{"formula": "amorphous Ga-Zn oxide (Ga:Zn = 1:1)", "case": "O atom (bonded to 2 Ga and 1 Zn at 1.82 to 2.05 Å), defect-free, quenched sample 5", "xc": "LAK on r2SCAN geometries", "remark": "such values missed their lab check; a learned potential made the glass", "quadrupole coupling C_Q of ¹⁷O [MHz]": 5.04}
{"formula": "Mo-doped MgZnO2 (Pmc2₁), 6.25% Mo_Zn, 1.3×10²¹ cm⁻³", "case": "ordered alloy, periodic array of neutral dopants, at the undoped r2SCAN lattice, site symmetry 1, no spin-orbit coupling", "xc": "TASK on r2SCAN geometries", "remark": "not checked against measurements; another form is close in energy, and other methods may prefer it", "mean energy of the minority-spin Mo d level in the conduction band (above the valence band edge) [eV]": 6.48, "bottom of the minority-spin Mo d level in the conduction band (above the valence band edge) [eV]": 6.09, "top of the minority-spin Mo d level in the conduction band (above the valence band edge) [eV]": 7.16, "filling of the minority-spin Mo d level in the conduction band [%]": 0.0, "share on Mo of the minority-spin Mo d level in the conduction band [%]": 64}
{"formula": "HfO2", "sg": "#29", "case": "nearest-neighbor Ta_{Hf}–Zr_{Hf} pair, charge 0, spin 1/2, about C1 symmetry, nucleus: Hf with 7 O at 2.04 to 2.25 Å, 3.52 Å from the atom with the most spin", "xc": "hybrid DFT (HSE06)", "remark": "the electron may be partly the host's own", "net spin on the atom (in its Voronoi cell) [electrons]": 0.002, "net d spin on the atom (in its PAW sphere) [electrons]": 0.001}
{"formula": "sublimation 1/2 Ti2(iPr-amd)2Cl6(s) → TiC8Cl3H17N2(g)", "case": "molecular crystal, space group P21/c, 2 formula units per primitive cell", "xc": "r2SCAN-D4//rev-vdW-DF2", "remark": "the same calculation in rev-vdW-DF2 missed its lab check on differences between like compounds", "static sublimation energy (no vibrations) [kJ/mol]": 107.8, "sublimation enthalpy at 298 K [kJ/mol]": 103.7}
{"formula": "a free-standing (01-11) film of 6 cation layers cut from hexagonal (P-3m1) La2O3", "case": "indexed on a 3.9 × 3.9 × 6.1 Å cell, 2×1 cell, with 8 H2O taken up on each face per 55 Å² cell", "xc": "r2SCAN on r2SCAN+rVV10 geometries", "remark": "not checked against measurements", "energy relative to the bulk hexagonal (P-3m1) phase and free H2O at 0 K [meV per cation]": -404.2}
{"formula": "Q³ α-cristobalite SiO2(101) surface (4.9 SiOH nm⁻²)", "case": "band of the C-C stretch of CH bonded to two C and Hf (mixed with the bend of CH bonded to two C and Hf; 2 modes per cell) at the reacting site after the step O-H* + HfCp(NMe2)3 → O-Hf(C5H5)(NMe2)2* + HNMe2, 1.6 nm² cell", "xc": "rev-vdW-DF2", "remark": "not checked against measurements; the product may have lower forms", "infrared intensity (per cell, field normal to the surface) [km/mol]": 0.0}
{"formula": "initially bare Mo(110), then modified (added N: 1.2 per nm²)", "case": "recoil ejection of Mo from the surface, kick along the outward normal to the Mo atom, which has 10 Mo-Mo and 1 Mo-N bonds to the surface and lies 1.10 Å below the highest atom, 0.84 nm² cell at 0 K, one trajectory after a recoil of 9.643 eV", "xc": "r2SCAN molecular dynamics", "rise of the Mo (at 109.72 fs) [Å]": 3.55, "rise of the Mo (at 137.79 fs) [Å]": 4.02, "rise of the Mo (at 177.09 fs) [Å]": 4.51, "rise of the Mo (at 233.23 fs) [Å]": 5.02}
{"formula": "3C-SiC", "case": "nearest-neighbor C_{Si}–C_{Si} pair, 3C polytype, charge +1, spin 1/2, about Cs symmetry, nucleus: C with 1 C at 1.53 Å and 3 Si at 1.96 to 1.97 Å, 3.15 Å from the atom with the most spin, mean of 2 alike", "xc": "r2SCAN on HSE06 geometries", "remark": "in a test radical the isotropic part was over 25% off the all-electron value", "isotropic ¹³C hyperfine coupling a [MHz]": 8.79, "axial ¹³C hyperfine coupling b (A∥ = a + 2b) [MHz]": 3.02}
{"formula": "vitreous Y2O3", "case": "one triplet O2 molecule", "xc": "rev-vdW-DF2 on r2SCAN+rVV10 geometries", "remark": "not checked against measurements; a learned potential made the glass; the search can miss sites where the gas takes an electron or reacts; for the intact gas, which may also react with the glass; may be too low, as a cell with no path isn't counted; in some cells the gas reacts beyond the saddle, or the gas is partly an ion, which semilocal DFT favours, or some of the gas's spin passes to the glass, or a lower path may be missing, or the top is approximate, as no saddle converged, or counted from a lower form of the glass, or one of the path's saddles is unconfirmed, so the barrier may be too low, or the barrier is only a lower bound for its path", "barrier to permeation (highest point of the easiest path through the glass, relative to the free gas, median over 3 cells) [eV]": 2.38}
{"formula": "Mn substituting for Mo at the coincidence interface of tetragonal MoSi2(110) with β-Si3N4(0001)", "case": "one solute atom per 0.53 nm², matched at 3:1 surface cells, rotated by 29.9°, Si3N4 strained by 3.1% and 2.8%", "xc": "DFT (r2SCAN)", "remark": "this method missed its lab check; an idealized interface, with no sites tried inside the Si3N4; the fracture surfaces are metastable; includes a transfer of charge that parted faces wouldn't have", "Rice-Wang change in the work of separation per solute atom (negative if embrittling) (solute on the Si3N4 fracture surface) [eV]": 1.06, "change in the work of separation per area (solute on the Si3N4 fracture surface) [J/m²]": 0.32}
{"formula": "sapphire (Al2O3)", "case": "nearest-neighbor F_{O}–V_{O} pair, net spin 0 μB at charge -1 and 1 μB at charge -2", "xc": "DD-r2SCAN", "remark": "a lower electronic state was found; the same atoms are lower as another defect; such values missed their lab check", "relaxation energy (charge -1, from the geometry of charge -2) [eV]": 1.55, "Huang Rhys factor (charge -1, from the geometry of charge -2)": 26, "effective phonon energy (charge -1, along the -1/-2 configuration coordinate) [meV]": 51, "relaxation energy (charge -2, from the geometry of charge -1) [eV]": 1.48, "Huang Rhys factor (charge -2, from the geometry of charge -1)": 25, "effective phonon energy (charge -2, along the -1/-2 configuration coordinate) [meV]": 50}
{"formula": "amorphous In-Ga-Zn oxide (In:Ga:Zn = 2:1:3)", "case": "O atom (bonded to 2 In, 1 Ga and 1 Zn; 2.82 Å from the defect) at an O vacancy (charge 0; the missing O was bonded to 3 In; nearest metals In at 1.9 Å, In at 2.0 Å, In at 2.6 Å, Ga at 2.7 Å and Ga at 3.2 Å)", "xc": "LAK on r2SCAN geometries", "remark": "such values missed their lab check; a learned potential made the glass", "quadrupole coupling C_Q of ¹⁷O [MHz]": 1.50}
{"formula": "amorphous oxide with a metal composition of In:Ga:Zn = 1:4:1", "case": "O atom (of a hydroxyl; neighbours In at 2.08 Å (which has 5 O), Ga at 2.13 Å (5 O), In at 2.36 Å (6 O); H at 0.965 Å; 0.97 Å from the defect) at interstitial H (charge -1; as a hydroxyl; nearest metals Ga at 2.5 Å, Ga at 2.7 Å, In at 2.7 Å, In at 2.7 Å and Zn at 2.8 Å)", "xc": "LAK on r2SCAN geometries", "remark": "such values missed their lab check; a learned potential made the glass; metals trap two of the electrons, and in HSE06 such forms are almost never as stable as charge +1; includes a lasting rearrangement of the glass", "quadrupole coupling C_Q of ¹⁷O [MHz]": -6.68, "field-gradient asymmetry η": 0.56}
{"formula": "Ga-Zn-O in the amorphous phase (Ga:Zn at. ratio 5:1)", "case": "O atom (bonded to 2 Ga and 1 Zn; 2.89 Å from the defect) at interstitial H (charge +1; as a hydroxyl; nearest metals Ga at 2.3 Å, Ga at 2.8 Å, Ga at 2.9 Å, Zn at 2.9 Å and Ga at 3.1 Å)", "xc": "DFT (r2SCAN)", "remark": "such values missed their lab check; a learned potential made the glass", "quadrupole coupling C_Q of ¹⁷O [MHz]": -3.01, "field-gradient asymmetry η": 0.45}
{"formula": "(CH3)3CNH2 adsorbed on the Rh(111) surface with 1.9 preadsorbed acetylacetonate ligands per nm²", "case": "1.57 nm² cell, acac: acetylacetonate", "xc": "rev-vdW-DF2", "remark": "this method missed its lab check on clean surfaces", "adsorption energy (negative if bound) [eV]": -1.39}
{"formula": "β-Si3N4(0001) with 6.0 NH2 and 6.0 NH per nm²", "case": "band of the antisymmetric N-H stretch of NH2 bonded to Hf (one mode per cell) at the reacting site before the step N-Hf(NH2)(NEtMe)2* + NH3 → N-Hf(NH2)2(NEtMe)* + HNEtMe (earlier: Hf(NEtMe)4 binds at N-H and loses NEtMe as HNEtMe, then NH3 replaces the grafted group's NEtMe with NH2, releasing HNEtMe), 1.5 nm² cell", "xc": "DFT (PBEsol)", "remark": "not checked against measurements; rough, from few k-points", "infrared intensity (per cell, summed over both in-plane directions) [km/mol]": 0.6}